{"formula": "amorphous Sb20Se80", "xc": "r²SCAN+rVV10", "mean Z*_Sb [e]": 2.79, "mean Z*_Se [e]": -0.70}
{"formula": "amorphous Sb33Se67 (at.%)", "xc": "r²SCAN+rVV10", "mean Z*_Sb [e]": 2.99, "mean Z*_Se [e]": -1.48}